First-principles data

According to r2SCAN+rVV10, a Gd1 Te2(001) slab (P4/nmm, #129) (Te-terminated, with Gd beneath) has a surface energy of 0.57 J/m².
At the r²SCAN level, an E-phase Mg3Cr2Al18(111) slab (Mg-terminated, with 3 Al beneath) shows a work function of 4.07 eV.
At the HSE level, Zn_Na in Na1 P2 Rb1 Zn2 (P-3m1, #164) (remark: further charges may be stable) shows a transition level above valence band (+1/-1) of 1.09 eV and a transition level below conduction band (+1/-1) of 0.53 eV.
According to r²SCAN, the (111) surface of CsCl-type LaCd (Pm-3m) (ending in half a plane of Cd over La) has a work function of 2.99 eV.
According to r2SCAN+U, a Ca6 Mo1 O8(110) slab (I4/mmm, #139) (Ca2MoO4-terminated, with O beneath and, on the other side, O-terminated, with Ca4O2 beneath) has a mean surface energy of 0.84 J/m², a filled surface states above valence top of 0.50 eV and a mean tensile surface stress averaged over directions of 1.5 N/m.
According to r2SCAN with HSE06 band edges, V_S in Bi1 Ga1 Ir2 S6 (P21/m, #11) (crystallographic site 2e, x/a = 0.05, y/b = 0.25, z/c = 0.8) (remark: further charges may be stable) has a transition level above valence band (0/-2) of 0.90 eV and a transition level below conduction band (0/-2) of 0.75 eV.
According to r²SCAN, a dilute Sc solute in Ti3ZnN (Pm-3m) (remark: it replaces Ti; with a chemical potential of -0.17 eV for the replaced atom) has a heat of solution from its element of -0.15 eV.
According to r2SCAN on a learned potential's paths, O vacancy diffusion in monoclinic ZrO2 (P21/c, #14) (ion charge: -2, path: the easiest) has a migration barrier of 0.79 eV.
According to r2SCAN+rVV10, a rock-salt MnTe(100) slab (Fm-3m, #225) (MnTe-terminated, with MnTe beneath) has an outer atoms move out from slab middle (Te) of 0.15 Å and an outer atoms move out from slab middle (Mn) of -0.20 Å.
According to r²SCAN, a Ba1 Cu1 O2(010) slab (Cmcm, #63) (Ba-terminated, with 2 O beneath) has an outer atoms move out from slab middle (Ba) of -0.16 Å.
At the r2SCAN+rVV10 level, a Cd2 Se1 Te3 Zn2(11-1) slab (C2, #5) (ZnTe-terminated, with CdTe beneath, from the bulk band edges) shows an ionization potential of 5.54 eV.
At the r2SCAN+rVV10 level, BiSbOSe2 (P4/nmm) shows an exfoliation energy of 30.7 meV/Å², an exfoliation energy of 49 meV/atom, a layer ionisation energy of 4.61 eV and a layer electron affinity of 4.50 eV.
At the HSE level, a B9 N1 Zn1(0001) slab (R-3m, #166) (Zn-terminated, with 3 B beneath, from the bulk band edges) shows an electron affinity of 3.92 eV.
According to HSE, a statistically disordered mixed crystal of Mg2Ge0.886Si0.114 (Fm-3m, #225) has a calculated band gap of 0.52 eV.
According to r²SCAN, a double perovskite NaLa2IrO6(010) slab (O-terminated, with O and La beneath) has a filled surface states above valence top of 0.11 eV and a tensile surface stress averaged over directions of -0.2 N/m.
At the r2SCAN+U level, a statistically disordered mixed crystal of Ga0.75Fe1.25O3 (R-3c, #167) shows a mixing energy of 18.2 meV/atom, an interaction parameter of 0.195 eV per shared site, a density of 5.66 g/cm³ and a volume above Vegard's law of 0.4 %.